Within DFT-r2SCAN, Ta2B (ditantalum boride) [I4/mcm, #140] is found to have a principal plasma energy ratio ħω_p,mid/ħω_p,max of 0.60, a solar-weighted absorptance of a planar surface of 44 %, a daylight transmittance at a film thickness of 10 nm of 20.6 %, a Q_LSP (−ε′/ε″) at 555 nm of 0.00, an optical reflectance for 555 nm light of 50 % and a difference in %R between polarizations (λ = 555 nm) of 9 points.

Within DFT-r2SCAN, RhNi3Y2 [R-3m, #166] is found to have a density ρ of 8.05 g/cm3, an energy relative to competing phases of 36 meV per atom, a cohesive energy of 5.09 eV per atom and a density of states at the Fermi level of 0.98 per eV per atom.

Within DFT-r2SCAN, the TiNi2Si(10-13) surface [P6_3/mmc, #194] (NSP calculation) is found to have an electron work function of 4.3 eV.

Ga6PdCe [P4/mmm, #123] was studied in DFT-r2SCAN, where its volume equals 19 Å³ per atom.

Within DFT-r2SCAN, Pd12Zr3Mg [P4/mmm, #123] is found to have a volume of 16 Å³ per atom.

CuNaO [I4/mmm, #139] was studied in DFT-r2SCAN, where its lattice thermal conductivity along the a axis at 300 K from the Boltzmann transport equation with r2SCAN equals 5.21 W m-1 K-1, its lattice thermal conductivity along the b axis at 300 K (BTE, r2SCAN) equals 5.21 W m-1 K-1, its lattice thermal conductivity along the c axis at 300 K (BTE, r2SCAN) equals 5.08 W m-1 K-1, its phonon mean free path at 50% cumulative lattice thermal conductivity at 300 K (BTE, r2SCAN) equals 28.1 nm, its isotope-pure κph at T = 300 K, averaged over directions (BTE, r2SCAN) equals 5.21 W m-1 K-1 and its r2SCAN BTE 4ph share of heat-carrying phonon scattering at T = 300 K equals 10.5 %.

Within DFT-r2SCAN, Al6Fe5 [Immm, #71] is found to have a density ρ of 5.03 g/cm3, an energy relative to competing phases of 48 meV per atom, a cohesive energy of 4.29 eV per atom and a density of states at the Fermi level of 0.40 per eV per atom.

GaCo3Nb2 [P6_3/mmc, #194] was studied in DFT-r2SCAN, where its calculated bandgap equals 0.0 eV.

Within DFT-r2SCAN, V3ZrO9 [C2/c, #15] is found to have a K0 of 39 GPa.

The (11-1) surface of Sc5As2 [C2/c] was studied in DFT-r2SCAN, where its electron work function equals 3.2 eV.

Within r²SCAN+rVV10, WTe2 [R3m] is found to have a lattice thermal conductivity along the a axis at 300 K from the Boltzmann transport equation with r2SCAN of 27.33 W m-1 K-1, a lattice thermal conductivity along the b axis at 300 K (BTE, r2SCAN) of 27.33 W m-1 K-1, a lattice thermal conductivity along the c axis at 300 K (BTE, r2SCAN) of 1.95 W m-1 K-1, a phonon mean free path at 50% cumulative lattice thermal conductivity at 300 K (BTE, r2SCAN) of 111.2 nm, an isotope-pure κph at T = 300 K, averaged over directions (BTE, r2SCAN) of 19.37 W m-1 K-1 and a r2SCAN BTE 4ph share of heat-carrying phonon scattering at T = 300 K of 3.4 %.

Within the Boltzmann equation for a metal (on r²SCAN's electron-phonon coupling, with PBEsol's spin-orbit correction), InNi4Sb [Cmcm, #63] is found to have an electron mean free path λ at 300 K (r2SCAN, with any SOC correction) of 8.0 nm, an intrinsic (phonon-limited) resistivity ρ at 300 K of 25.01 μΩ·cm, a line resistivity at 8 nm linewidth and 300 K (square cross-section, r2SCAN with any spin-orbit coupling correction) of 32.3 μΩ·cm, a r2SCAN Drude scattering time τ of electrons at 300 K, including any SOC correction of 19.5 fs, a ratio of worst-direction to best-direction resistivity in r2SCAN, after any SOC correction of 1.86 and a minimum over directions of the phonon-limited resistivity ρ at 300 K (r2SCAN, with SOC correction if any) of 21.15 μΩ·cm.

ordered In0.125Al0.875As [F-43m, #216] was studied in derived from AMSET without the carriers' screening of phonons (r²SCAN's bands fitted to HSE06's, with spin-orbit coupling), and from the phonons' Boltzmann equation (r²SCAN), where its peak n-type ZT at 600 K with the lattice thermal conductivity scaled from 300 K equals 0.101.

Within phonons at Γ and the response to a field (r²SCAN), In4La4O11 [P1, #1] is found to have a zero-frequency dielectric constant ε(0) given to AMSET of 39.3 and an effective phonon energy for polar optical scattering of 49 meV.

Within anisotropic Eliashberg theory in PBEsol, InNi2Sc2 [P4/mbm, #127] is found to have a superconducting transition temperature from anisotropic Eliashberg theory of 0.0 K.

the CuGe2As3(100) surface [Cc, #9] was studied in DFT-r2SCAN, where its surface energy σ equals 0.7 J/m2.

Within DD-RSH-CAM with spin-orbit coupling, BiSbO4 (bismuth antimonate) [P-1, #2] is found to have a calculated bandgap of 4.1 eV.

RaSb2O6 [Cmcm, #63] was studied in DFT-HSE06, where its calculated bandgap equals 3.1 eV.

AlNi2Ge3 [P-4m2, #115] was studied in DFT-PBEsol, where its magnetic moment equals 0.0 μB per atom.

the AlSr3Sb3(001) surface [Cmce, #64] was studied in r²SCAN+rVV10, where its ionisation energy equals 3.7 eV.

NdCo4B [P6/mmm] was studied in r²SCAN+DMFT at 600 K with a fixed double counting, paramagnetic, from the conductivity under 0.5 eV, where its plasma energy ħω_p from σ1(ω) below 0.5 eV in dynamical mean-field theory equals 4.25 eV.

Within HSE06+D3, AuAsS [P2_1/m, #11] is found to have a magnetic moment of 0.0 μB per atom.

Within DFT-r2SCAN, Al3Sc2 [Fdd2, #43] is found to have a magnetic moment of 0.0 μB per atom.

ordered Ge0.5Si0.5O2 [I-4, #82] was studied in DFT-r2SCAN (remark: without LO-TO splitting), where its highest Γ-point phonon frequency equals 1031 1/cm.